DFT results

r²SCAN predicts that the (100) surface plane of KTlCu2Cl4 (I222) (11.0 Å film) has a VBM depth below vacuum of 5.96 eV.
HISS+SOC predicts that the (100) surface plane of Cs2TlSb (Imm2) (11.5 Å film) has a VBM depth below vacuum of 2.24 eV.